Q: What does r²SCAN+rVV10 give for cubic Nb<sub>3</sub>Sn(110) covered by bcc Na(110), fit 2?
A: The work per unit area to separate the interface into two free surfaces is 1.22 J m-2, the shortest distance across the interface is 3.03 angstrom and the Φ(Na) − Φ(Nb<sub>3</sub>Sn) is -1.81 eV.

Q: What does r²SCAN+rVV10 give for Fd-3m Ge(111) on I4/mmm Ba2HfS4(001)?
A: The work per unit area to separate the interface into two free surfaces is 0.738 J m-2, the shortest distance across the interface is 2.36 angstrom and the interfacial dipole shift is 1.92 eV.

Q: What does HSE06 with r²SCAN's spin-orbit shift give for 1L-PdS<sub>2</sub>/1L-MoSeTe?
A: The calculated energy gap of MoSeTe is 1.59 eV and the calculated energy gap of PdS<sub>2</sub> is 2.21 eV.

Q: What does r²SCAN+rVV10 give for orthorhombic InGaN<sub>2</sub>(010) [wurtzite (10-10)] covered by hexagonal BN(0001)?
A: The work per unit area to separate the interface into two free surfaces is 0.546 J m-2, the shortest distance across the interface is 1.69 angstrom and the interfacial dipole shift is 0.00107 eV.